DFT results

Formula  Space group  Functional  Result  expt.
NbMo7  C2/m  DFT-PBE  D(E) averaged from about 0.2 eV below to about 0.2 eV above E_F 0.565 states/eV per atom  -
cobalt(II) oxide  P4₂/mmc, #131  DFT (LDA)  D(E) averaged from about 0.2 eV below to about 0.2 eV above E_F 1.121 states/eV per atom; avg. Fermi velocity v_F 1.628 10⁵ m/s; spin polarisation of the electronic states near the Fermi level -59.18 %; largest local magnetic moment (spin contribution) 0.423 μ_B  CoO (Fm-3m): ordered moment = 3.8 μB (for Co, bulk)
PtSiCSn  R3m, #160  DFT-PBE  D(E) averaged from about 0.2 eV below to about 0.2 eV above E_F 0.288 states/eV per atom  -
NiTeSe  P3m1, #156  SCAN  D(E) averaged from about 0.2 eV below to about 0.2 eV above E_F 0.447 states/eV per atom; avg. Fermi velocity v_F 5.709 10⁵ m/s  -